Compound; Space group; System; Functional; Remark; Result
Ge4SSeTe2; #160; at 3 GPa; PBEsol; -; volume 22.0 Å³/atom
MnRh2Al3; #123; +1% biaxial strain in the (110) plane; HSE06; without LO-TO splitting; top optical phonon 388 cm-1